Compound & Case & Method & Remark & Shortest H-Cu distance [Å] & Mean Bader charge of the H solute atoms [e] & Mean Voronoi volume of the H solute atoms [Å³] \\
\hline
H solutes at the asymmetric Σ75 52.2° (3 -4 0)/(2 -11 10) interface in fcc Cu & lowest-energy configuration found, 2.09 solute atoms/nm² & DFT (r2SCAN) & the solute changed the boundary's structure; may depend on the cell's size & 1.70 & -0.30 & 8.2 \\